First-principles data

At the DFT (r2SCAN) level, an O atom (bonded to 3 Ga; 2.66 Å from the defect) at an O vacancy holding one H (charge +1; as H on metal; the missing O was bonded to 1 Ga and 3 Zn; nearest metals Ga at 1.9 Å, Zn at 2.1 Å, Zn at 2.7 Å, Zn at 3.3 Å and Zn at 3.4 Å) in underdense amorphous InGaZnO4 of density 5.53 g/cm³ (remark: such values missed their lab check; a learned potential made the glass) shows a quadrupole coupling C_Q of ¹⁷O of 4.86 MHz and a field-gradient asymmetry η of 0.73.
At the RPBE-D3//r2SCAN+rVV10 level, atomic S adsorbed on α-cristobalite SiO2(101) with 4.9 single silanols per nm² (coverage 0.61 per nm²) (remark: the same calculation in r2SCAN+rVV10 missed its lab check; at best metastable, as a reacted form is lower in r2SCAN+rVV10; a bond of the surface opens) shows an adsorption energy (negative if bound) of -0.73 eV.
According to DD-PBE0 on HSE06 geometries, Si replacing Hf paired with an O interstitial in monoclinic hafnium dioxide (charge -1, spin 1/2, about C1 symmetry, nucleus: O with 3 Hf at 2.00 to 2.14 Å and 1 O at 2.26 Å, 3.64 Å from the atom with the most spin) (remark: this charge is never the stable one) has an isotropic ¹⁷O hyperfine coupling a of -5.76 MHz, an axial ¹⁷O hyperfine coupling b (A∥ = a + 2b) of -5.70 MHz, a quadrupole coupling eQVzz/h of ¹⁷O of 2.69 MHz and a net spin on the atom (in its Voronoi cell) of 0.030 electrons.